Task: estimate the DFT-PBEsol result for Si atom adsorption on the (0001) surface of ruthenium metal (Ru) (P6_3/mmc) (close-packed A step (square-faceted riser), non-reconstructed (01-19) vicinal with terraces of mean width 10.5 Å bounded alternately by A and B steps, Si midway between steps at an hcp hollow site with 3 terrace Ru neighbors, line density 1 Si per 8.1 Å of step) (remark: converged only to about 0.04 eV).
Answer: ΔΦ relative to the clean surface -0.03 eV

Q: What does DFT-PBEsol give for a foreign Au atom on the (111) crystal face of copper (Cu) (Fm-3m) (vicinal (332) face without reconstruction, 11.7 Å terraces separated by close-packed B ledges (triangular microfacets), one ledge-attached Au adatom per 7.6 Å of ledge) (remark: converged only to about 0.04 eV)?
A: The ΔΦ relative to the clean surface is 0.05 eV.